| Crystal | Theory | Result |
|---|---|---|
| Cu on top of Si(100) | DFT-r2SCAN | interface energy per unit area 0.947 J/m² |
| tetragonal YSi₂(001) deposited on tetragonal ZnAl₂Se₄(001), fit 2 | r²SCAN+rVV10 | d_min (film–substrate) 2.45 Å; interfacial dipole energy -1.07 eV |
| PdGe on top of Si(111) | r²SCAN with HSE06 band edges | Schottky barrier height for electrons 0.619 eV; Schottky barrier height for holes 0.500 eV |
| tetragonal In(001) deposited on cubic Ta(100) | r²SCAN+rVV10 | work of separation (WoS) 2.93 J/m²; d_min (film–substrate) 2.99 Å; Φ(In) − Φ(Ta) -0.0672 eV |